Computed values

- SrLaAl6 [Amm2], interstitial H: r2SCAN binding energy for single-H insertion 0.38 eV, effective volume of one added hydrogen atom 0.3 Å^3, ΔM_tot of the cell on adding one H atom 0.00 μ_B
- Sr2Pd6Sb [C2/m, no. 12], interstitial hydrogen atom (H_i): r2SCAN binding energy for single-H insertion 0.50 eV, effective volume of one added hydrogen atom 4.4 Å^3, ΔM_tot of the cell on adding one H atom 0.00 μ_B